Q: What does a calculation of effective masses (r2SCAN on HSE06's structure, without spin-orbit coupling) give for 2H-CuScO2 (P63/mmc)?
A: The smallest principal value of the conduction-band effective mass tensor is 1.06 mₑ, the largest principal value of the conduction-band effective mass tensor is 1.22 mₑ, the electron density-of-states effective mass is 2.27 mₑ, the interband spacing to the next-higher band at the electron band edge is 0.72 eV, the smallest vertical gap to the next band up among states near the conduction band edge is 0.40 eV and the absolute CBM offset between spin channels is 0.00 eV.

Task: estimate the hybrid DFT (HSE06) result for orthorhombic tungstic oxide (Pbcm, No. 57).
Answer: calculated band gap 2.7 eV
As measured, WO3 (P21/c) has a band gap of 2.7 eV (indirect).

Task: estimate the DFT (r2SCAN) result for orthorhombic WTa2O8 (Cmm2, No. 35).
Answer: shear modulus 114 GPa and Young's modulus E 294 GPa

Q: What does hybrid DFT (HSE06) give for HfNbO3N (P-1)?
A: The calculated minimum direct energy gap is 3.38 eV.

Task: estimate the r2SCAN+U, at the ground state's structure result for tetragonal Sr2BaSiO5 (I4/mcm, No. 140).
Answer: estimated EC − E_5d(Ce³⁺) 1.75 eV

Task: estimate the r2SCAN, against HSE06's band edges result for N replacing O (N_O) in hexagonal BaGeSi3O9 (P-6c2, No. 188).
Answer: donor ionization energy 5.29 eV, deepest defect level measured from the nearest band edge 2.37 eV, acceptor level position above Ev 2.37 eV and classical capture barrier 0.91 eV

Task: estimate the hybrid DFT (HSE06) result for cubic Al4Cu3TlO12 (Im-3, No. 204).
Answer: calculated band gap 2.8 eV

Task: estimate the RPBE result for the (111) face of cubic CuPt6IrSi4 (P-43m, No. 215).
Answer: C adsorption energy (RPBE) 3.14 eV, O adsorption energy (RPBE) 0.29 eV and ΔE_C* − ΔE_O* (RPBE) 2.85 eV